Hf4C3O (Cmmm), neutral C interstitial, 32-atom cell by HSE → DOS within ~0.4 eV of E<sub>F</sub> 0.175 states/eV per atom
HfW<sub>2</sub>C<sub>2</sub> (No. 166) by r2SCAN-L → DOS within ~0.4 eV of E<sub>F</sub> 0.424 states/eV per atom
TaPt3 (Pmmn) by N12 → DOS within ~0.4 eV of E<sub>F</sub> 0.537 states/eV per atom
SrLaIr2Ga2 (P-3m1), Pt substituting for Ir, 1 in 8 by r²SCAN → DOS within ~0.4 eV of E<sub>F</sub> 0.555 states/eV per atom
LaPtSi<sub>2</sub> (No. 63), neutral Si vacancy (V<sub>Si</sub>) (3-fold site), 32-atom cell by r²SCAN → DOS within ~0.4 eV of E<sub>F</sub> 0.357 states/eV per atom
Hf<sub>5</sub>CuSb<sub>3</sub> (No. 193), neutral Hf vacancy (V<sub>Hf</sub>) (7-fold site), 36-atom cell by HISS → DOS within ~0.4 eV of E<sub>F</sub> 0.434 states/eV per atom
Hf2TiC3 (P-3m1), P substituting for C (site 3 of 4), 1 in 24 by r2SCAN+SOC → DOS within ~0.4 eV of E<sub>F</sub> 0.141 states/eV per atom
Ga8As3Sb5 (P1), neutral Ga vacancy (site 6 of 8), 32-atom cell by MS-B86bl → DOS within ~0.4 eV of E<sub>F</sub> 0.222 states/eV per atom
Sc4Au3Sn (R-3m), Al substituting for Sn, 1 in 4 by HSEsol → DOS within ~0.4 eV of E<sub>F</sub> 0.483 states/eV per atom
Sc2RuZn4 (P4/nmm) by HISS → DOS within ~0.4 eV of E<sub>F</sub> 0.143 states/eV per atom
SrCu2O3 (Cmmm), Hf substituting for Cu, 1 in 12 by OFR2 → DOS within ~0.4 eV of E<sub>F</sub> 0.304 states/eV per atom
β-Ti3Au (Pm-3n), W substituting for Au, 1 in 8 by BEEF-vdW → DOS within ~0.4 eV of E<sub>F</sub> 1.313 states/eV per atom
MgHf2Ga9 (P4/mmm) by GGA-PBEsol → DOS within ~0.4 eV of E<sub>F</sub> 0.382 states/eV per atom
Ir<sub>5</sub>Sn<sub>7</sub> (No. 107), In-on-Sn substitution (In<sub>Sn</sub>) (site 1 of 3), 1 in 21 by rev-vdW-DF2 → DOS within ~0.4 eV of E<sub>F</sub> 0.404 states/eV per atom
Ti4Ru5Si (P4/mmm) by HSE → DOS within ~0.4 eV of E<sub>F</sub> 0.123 states/eV per atom
Li<sub>2</sub>CdGe (No. 225) by WC → DOS within ~0.4 eV of E<sub>F</sub> 0.277 states/eV per atom